Fe(110) on Ni2Si(101) (Co2Si structure) | r2SCAN+rVV10 | interface separation energy 4.48 J m-2 | Wad (capped at 2γ_metal) 4.48 J m-2 | contact angle θ 55 deg | vertical distance across the interface 1.78 Å
AlW gate electrode on amorphous SiO2 | DFT-r2SCAN (remark: a learned potential made the glass) | effective gate work function φm,eff 3.979 eV | work function of the separated electrode 4.269 eV | work of separation W_sep without relaxation 0.782 J m-2
amorphous Si0.7Ti0.3O2 on InP | dielectric-dependent PBE0 (remark: a learned potential made the glass; this method failed its lab check) | calculated band gap of the dielectric 7.212 eV
CdSe/ZnTe on GaSb(001) | HSE06 + spin-orbit coupling | electron barrier from the first layer into the second layer 1.350 eV | hole barrier from the first layer into the second layer -0.780 eV | calculated bandgap of the first layer 1.388 eV | calculated bandgap of the second layer 1.959 eV; vs observed: the interface of ZnTe with CdSe: conduction band offset = 1.35 eV (ZnTe's edge is the higher, film), valence band offset = 0.7 eV (ZnTe's edge is the higher, derived from conduction offset and gaps)
CoSi2(001)/Si0.5Ge0.5(001) interface with interstitial H, 0.81×10¹⁴ cm⁻² | DFT-r2SCAN (remark: a nearly equal site gives another shift; the contact is strongly strained; an idealized interface; this method failed its lab check) | ΔE_seg (Si0.5Ge0.5 bulk → interface) -1.11 eV | ΔE_seg (CoSi2 bulk → interface) 0.07 eV
monolayer InSe on Mo(111) | r2SCAN+rVV10 with HSE06 band edges (remark: the sheet didn't stay whole; this method failed a lab check: a barrier's change between two contacts, against spectra) | Schottky barrier to the conduction band 1.006 eV | Schottky barrier to the valence band 1.406 eV
film of MnAs(10-10) on Ca2SnO4(101) | r2SCAN+rVV10 | shortest nearest-neighbour distance across the interface 1.87 Å | interface dipole barrier 1.82 eV
P21/m HfS3(001) on Cmm2 V2MoO8(010) | r2SCAN+rVV10 with HSE06 band edges | hole barrier from the film into the substrate 0.69 eV | electron barrier from the substrate into the film 0.68 eV
Hg0.5Zn0.5Se–Cd0.125Mg0.875S0.5Se0.5 heterointerface, coherently strained to (110)-oriented InP | HSE06 + spin-orbit coupling | electron barrier from the first layer into the second layer 1.367 eV | hole barrier from the first layer into the second layer 1.134 eV | calculated bandgap of the first layer 0.850 eV | calculated bandgap of the second layer 3.350 eV
amorphous SiO2/largely crystalline HfO2 with an oxide layer of Mg, at 3.6×10¹⁴ cations/cm² | DFT-r2SCAN (remark: a learned potential made the glass; this method failed its lab check) | threshold voltage shift ΔVth -0.235 V | increase in stack thickness 0.779 Å | excess energy per cation over the crystalline oxide 0.107 eV
TiNi2Ga on ZnO(0001) | DFT-r2SCAN | interfacial energy per unit area (γ_int) -1.00 J m-2
TiIr on β-Ga2O3(010) | r2SCAN with HSE06 band edges (remark: this method failed its lab check) | Schottky barrier to the conduction band 0.31 eV | Schottky barrier to the valence band 3.88 eV
α-In2Se3 monolayer (octahedral In down)/Zn(10-10) | r2SCAN+rVV10 | shift of the vacuum level caused by the 2D overlayer -0.523 eV
vertical ZrSe2/PtSe2 heterostructure of monolayers | r2SCAN+rVV10 with HSE06 band edges | electron barrier from the bottom layer into the top layer -0.755 eV
film of CrB(111) on Sm(0001) | r2SCAN+rVV10 | work of separation per unit area 3.55 J m-2 | shortest nearest-neighbour distance across the interface 2.46 Å | contact potential difference Φ(film) − Φ(substrate) 1.76 eV
amorphous Sc2Si2O7/Ge | dielectric-dependent PBE0 (remark: a learned potential made the glass; this method failed its lab check) | calculated band gap of the dielectric 7.461 eV
GdVO4(110)/ScAlCO(01-12) interface | r2SCAN+rVV10 with HSE06 band edges (remark: 4f levels left out) | hole barrier from the film into the substrate -4.01 eV | electron barrier from the substrate into the film -0.72 eV
GaAs0.9375Sb0.0625/AlAs0.875Sb0.125 on GaAs(001) | HSE06 + spin-orbit coupling | electron barrier from the first layer into the second layer 0.084 eV | hole barrier from the first layer into the second layer 0.406 eV | calculated bandgap of the first layer 1.133 eV | calculated bandgap of the second layer 1.624 eV
film of VRh3(110) on GaP(110) | r2SCAN+rVV10 | shortest nearest-neighbour distance across the interface 2.25 Å | interface dipole barrier -1.07 eV
Nb2AlC(0001) on a hexagonal MoTe2(0001) substrate | r2SCAN+rVV10 with HSE06 band edges (remark: this method failed a lab check: a barrier's change between two metals on one substrate) | Schottky barrier to the conduction band 0.41 eV | Schottky barrier to the valence band 0.80 eV
film of Ba(110) on Y2SiO5(001) | r2SCAN+rVV10 | vertical distance across the interface 2.26 Å
monolayer SnS2 on Fe(110) | r2SCAN+rVV10 (remark: the sheet didn't stay whole) | ideal work of separation (unrelaxed) 4.283 J m-2 | out-of-plane spacing between the 2D layer and the electrode 1.776 Å | work function Φ of the contact 4.993 eV | shift of the vacuum level caused by the 2D overlayer 0.371 eV
NiGe on Ga2AsP(110) | r2SCAN with HSE06 band edges (remark: this method failed a lab check: a barrier's change between two contacts on one III–V crystal; this method failed a lab check: a barrier's change between two nitrides or other such compounds on Si or Ge) | Schottky barrier to the conduction band 1.13 eV | Schottky barrier to the valence band 0.68 eV
film of Ti2AlN(0001) on AgScO2(0001) | r2SCAN+rVV10 (remark: this method failed a lab check: work of separation) | work of separation per unit area 2.45 J m-2